At the r2SCAN level, Ba₃Rh₇In₂ [R3̄m] shows a formation energy of -0.33 eV atom⁻¹.
According to r2SCAN, CaCu₄Al₂ [I4/mmm] has a formation energy of -0.25 eV atom⁻¹.
According to r2SCAN, HfPdAl [P-62m] has a formation energy of -0.77 eV atom⁻¹.
At the r2SCAN level, HfPd5In4 [P4/mmm] shows a formation energy of -0.60 eV atom⁻¹.
According to r²SCAN+U, CuV₃(PO₄)₄ [Pm] has a formation energy of -2.36 eV atom⁻¹.
At the r2SCAN level, KAc₂RuO₅ [P4/mbm] shows a formation energy of -2.58 eV atom⁻¹.
At the r2SCAN level, MgMn₄S₈ [R3̄m] shows a formation energy of -0.94 eV atom⁻¹.
According to r2SCAN, YSc₂Ni₄Si₄ [Immm] has a formation energy of -0.87 eV atom⁻¹.
At the r2SCAN level, FeNi3Al [C2/m] shows a formation energy of -0.24 eV atom⁻¹.
According to r2SCAN, Zr2Nb2Rh [I4/mmm] has a formation energy of -0.36 eV atom⁻¹.
At the r2SCAN level, Sr₂Ir₃PtAs₄ [P4̄m2] shows a formation energy of -0.69 eV atom⁻¹.
At the r2SCAN level, Ba₂Mg₄AgGe₃ [P4̄m2] shows a formation energy of -0.46 eV atom⁻¹.
At the r²SCAN+rVV10 level, Bi₂CuSbSe₅ [Cmc2₁] shows a formation energy of -0.31 eV atom⁻¹.
According to r²SCAN+U+rVV10, K2MnInCl6 [P-1] has a formation energy of -1.74 eV atom⁻¹.
According to r²SCAN+U, K₂MgMnF₆ [P4/mmm] has a formation energy of -3.31 eV atom⁻¹.
According to r2SCAN, Ti₂PdPt₃ [Cmmm] has a formation energy of -0.89 eV atom⁻¹.
At the r²SCAN+rVV10 level, La₆Bi₂Te₃Se [C2/m] shows a formation energy of -1.73 eV atom⁻¹.
According to r2SCAN, inverse Heusler Fe₂NiAl has a formation energy of -0.29 eV atom⁻¹.
At the r²SCAN+rVV10 level, C₁₀H₁₂Se₄ [P2₁/c] shows a formation energy of 0.18 eV atom⁻¹.
At the r2SCAN level, LaCuAu₄In₂ [R3̄m] shows a formation energy of -0.45 eV atom⁻¹.
According to r2SCAN, NbV₃C₂ [Imma] has a formation energy of -0.48 eV atom⁻¹.
At the r2SCAN level, Y₄Co₇Sn₆ [Im3̄m] shows a formation energy of -0.28 eV atom⁻¹.
At the r2SCAN level, RhIrPt₆ [C2/m] shows a formation energy of 0.02 eV atom⁻¹.
According to r2SCAN, Ce₂EuS₂F₄ [I4/mmm] has a formation energy of -3.61 eV atom⁻¹.